First-principles data

[r2SCAN+rVV10] La3SbAsN in P21/m, no. 11: formation energy = -1.57 eV/atom
[r2SCAN] Li2HgZnCl6 in R3: formation energy = -1.43 eV/atom